Al solute atom at the [001] symmetric tilt Σ5 (210) grain boundary in face-centred cubic Ir (1 solute atom per 0.83 nm²) was studied in DFT-r2SCAN (remark: not checked against measurements; the fracture surfaces are metastable), where its E(solute at its most stable site on either fracture surface) − E(solute on a substitutional site in bulk Ir) equals -0.98 eV.